Simulation summary

thermally activated (plasma-free) ALD of CoSi on CoSi(100) exposing both Co and Si, half-cycles in the order CoH(PF<sub>3</sub>)<sub>4</sub>, SiH<sub>3</sub>N(CH<sub>3</sub>)<sub>2</sub>, doses: 10 Pa for 2 s then 100 Pa for 10 s, with 5 s purges / a mean-field microkinetic model on optB88-vdW//rev-vdW-DF2 (worse than guessing on published processes) (remark: this model missed its lab check; growth from the precursor alone may be false; saturation is unsure, as dense layers rebuild the surface; no growth of CoSi, with solid C favoured; that may be false, as this functional puts deposition too far uphill; not yet steady) / net number of Co atoms deposited per unit area per cycle at 300 °C 0.00 atoms/nm² / net number of Si atoms deposited per unit area per cycle at 300 °C 0.00 atoms/nm²
thermal ALD of CoSi2 on Si-terminated CoSi2(111) from Co(acac)3, then SiHCl3, then H2, doses: 10 Pa for 2 s then 100 Pa for 10 s then 100 Pa for 10 s, with 5 s purges, acac: acetylacetonate / a mean-field microkinetic model on optB88-vdW//rev-vdW-DF2 (worse than guessing on published processes) (remark: this model missed its lab check; growth from the precursor alone may be false; the model has no sink for the precursor's carbon, so any that stays limits growth; no growth of CoSi2, with solid SiO2 favoured; that may be false, as this functional puts deposition too far uphill) / net number of Co atoms deposited per unit area per cycle at 100 °C 0.00 atoms/nm² / net number of Si atoms deposited per unit area per cycle at 100 °C 0.00 atoms/nm² / net number of Co atoms deposited per unit area per cycle at 400 °C 0.032 atoms/nm² / net number of Si atoms deposited per unit area per cycle at 400 °C 0.032 atoms/nm²